compound; space group; theory; result
Nb3AlN; #63; r2SCAN; "reflectance at 450 nm 54 %; reflectance at 550 nm 56 %; reflectance at 633 nm 56 %; reflectance at 650 nm 56 %"
Ca4GaSnN2; #38; r2SCAN; "elastic tensor component C44 28.3 GPa; elastic tensor component C55 48.7 GPa; elastic tensor component C66 35.6 GPa"
Sr2MgPt4Ge3; #115; r2SCAN; "bandwidth of hyperbolic dispersion 0.00 eV; mean imaginary dielectric constant ε₂ due to interband transitions at wavelengths of 800 to 2500 nm 33"
Zr3TiC2Se2; P3m1; r2SCAN; average volume per atom 15.7 Å³/atom